First-principles data

compound & case & functional & remark & Fermi level above the amorphous In$_{3}$GaZn$_{2}$O$_{8}$ VBM at which charge states 0 and -1 have equal formation energy [eV] \\
\hline
C on O's site near the interface of amorphous HfO2 on amorphous In3GaZn2O8 & 2.5 Å into the amorphous In3GaZn2O8 from interface 1 & TASK & one site in one model; a metastable level in HSE06; the glass itself may hold the carrier; includes a wider rearrangement of the stack; the same calculation in HSE06 missed its lab check & 0.93 \\